First-principles data

| crystal | space group | theory | result | measured |
|---|---|---|---|---|
| monoclinic Y2ON | C2/c | r2SCAN meta-GGA | states at the Fermi level 0.22 per eV per atom | - |
| hexagonal AcAg2Zn3 | P6/mmm | r2SCAN meta-GGA | nearest neighbours (Ag–Zn) 2.76 Å; nearest neighbours (Ac–Ag) 3.23 Å | - |
| triclinic C16H16N4O | P-1 | r2SCAN+rVV10 | mean Bader charge (C) 0.26 e; mean Bader charge (H) 0.10 e; mean Bader charge (O) -1.28 e; mean Bader charge (N) -1.12 e | - |
| tetragonal RbPdVS4 | I4/mcm | r2SCAN+rVV10 | nearest neighbours (V–S) 2.15 Å; nearest neighbours (Pd–S) 2.33 Å; nearest neighbours (Rb–S) 3.40 Å | - |
| trigonal Ag3O | P-31m | r2SCAN meta-GGA | electrons per atom (filled shells, Ag 4d) 9.8; band centre from the Fermi level (filled shells, Ag 4d) -3.74 eV; electrons per atom (filled shells, O 2p) 5.1; band centre from the Fermi level (filled shells, O 2p) -3.14 eV | - |
| cubic CsI | Fm-3m | r2SCAN shifted to the HSE06 gap+SOC | refractive index at long wavelengths 1.70; electronic permittivity 2.88; refractive index at 589 nm 1.74; Abbe number 26; onset of direct absorption at 1 per μm 4.70 eV; theoretical onset above band gap 0.03 eV | CsI (Pm-3m): refractive index 1.788 (Tl-activated), electronic permittivity 3.09 (low temperature) |
| cubic Sr6Ge2NF | Fm-3m | r2SCAN+rVV10 | mean electron effective mass 0.11 m_e | - |
| orthorhombic NbBr2Cl2 | Immm | r2SCAN+rVV10 | energy above hull 0.0 meV/atom; cohesive energy 3.82 eV/atom; density 4.03 g/cm³ | - |
| monoclinic TaVCo2Ge2 | Pm | HSE06 hybrid DFT | theoretical least direct gap 1.70 eV; theoretical band gap with spin-orbit coupling 1.53 eV; theoretical least direct gap with spin-orbit coupling 1.67 eV | - |
| monoclinic Ag3InGa8Se14 | Cm | r2SCAN+rVV10 | electron density of states mass 0.59 m_e; effective density of conduction states at 300 K 1.1e+19 per cm³; distance to the next conduction band 0.42 eV; hole mass 1.2 m_e; hole density of states mass 4.3 m_e; effective density of valence states at 300 K 2.3e+20 per cm³ | - |
| orthorhombic FrAg4Cl7 | Immm | r2SCAN+rVV10 | net magnetic moment 0.07 μB/atom | - |
| triclinic C22H36N4O8 | P-1 | r2SCAN+rVV10 shifted to the HSE06 gap | onset of direct absorption at 1 per μm 4.90 eV; theoretical onset above band gap 0.00 eV; onset of direct absorption at 10 per μm 4.90 eV; direct absorption at 589 nm 0.00 per μm; efficiency of an ideal solar cell 0.5 μm thick by direct absorption 0.0 % | - |
| CaPaAsO2 | I4mm | r2SCAN meta-GGA | electron density of states mass 0.81 m_e; effective density of conduction states at 300 K 1.8e+19 per cm³; distance to the next conduction band 0.42 eV; hole mass 0.47 m_e; hole density of states mass 1.7 m_e; effective density of valence states at 300 K 5.7e+19 per cm³ | - |
| monoclinic Cs3NaAg2Bi2 | Pm | r2SCAN+rVV10 | electron mass (along b) 0.24 m_e; electron mass (along c) 0.31 m_e; electron mass (normal to the bc plane) 0.37 m_e | - |
| monoclinic Tl2Cu3PdF12 | C2 | r2SCAN meta-GGA | electron density of states mass 5.2 m_e; effective density of conduction states at 300 K 3e+20 per cm³; distance to the next conduction band of its spin 0.06 eV; hole mass 5.8 m_e; hole density of states mass 10 m_e; effective density of valence states at 300 K 8.2e+20 per cm³ | - |
| tetragonal MgPd4Au3 | I4/mmm | r2SCAN meta-GGA | formation energy -0.33 eV/atom | - |
| LaRuZn2 | P21/m | r2SCAN meta-GGA | absorption of a small sphere in water (400 to 700 nm) 17 μm²/μm³; absorption of a small sphere in water (700 to 1350 nm) 5.2 μm²/μm³ | - |
| Cs3TlCa2Br9 | P-3m1 | r2SCAN+rVV10 | sizes of spin moments (with spin-orbit coupling, Tl) 0.26 μB | - |
| monoclinic Hf2ZrPd4P4 | Pm | r2SCAN meta-GGA | formation energy -1.02 eV/atom | - |
| tetragonal Sc2HfZrO | P4/mmm | r2SCAN meta-GGA | plasma frequency 2.50 eV; rms Fermi velocity 2.41 ×10⁵ m/s; resistivity times mean free path 21.9 ×10⁻¹⁶ Ω m²; lowest plasma frequency 2.37 eV; highest plasma frequency 2.74 eV; resistivity times mean free path along best axis 20.9 ×10⁻¹⁶ Ω m² | - |
| HfCuAs2 | P4/nmm | r2SCAN meta-GGA | unscreened plasma energy of free electrons 4.70 eV; least unscreened plasma energy over polarisations 2.52 eV; lowest plasmon 18.61 eV; sunlight absorbed by an opaque piece 45 %; daylight through a 10 nm film 23 %; width of hyperbolic range 0.00 eV | - |
| tetragonal Sr2NbVO6 | I4/m | r2SCAN+U | mean electron effective mass 0.66 m_e | - |
| Y3AsSe6 | Cmc21 | r2SCAN+rVV10 | mean Bader basin volume (Y) 15.4 Å³; mean Bader basin volume (As) 20.8 Å³; mean Bader basin volume (Se) 32.2 Å³ | - |
| hexagonal RuZn15 | P-6m2 | r2SCAN meta-GGA | reflectance (450 nm) 68 %; reflectance (550 nm) 64 %; reflectance (633 nm) 57 %; reflectance (650 nm) 56 % | - |